[RPBE on r2SCAN+rVV10 geometries] shorted FeCAP made of (001)-oriented Pca21 Hf0.5Zr0.5O2 and Mo(110) electrodes, 8 cation planes thick, ordered alloy, bcc Mo strained to fit the film, abrupt single-domain model, polarization counted from cubic fluorite, with Nb in place of all the outermost cations and 1/2 O added for each outermost cation at its top interface, at the bottom electrode (remark: the same calculation in r2SCAN+rVV10 missed its lab check; includes any change in the interface's bonding): n-type Schottky barrier for P away from the electrode relative to P toward it = 0.19 eV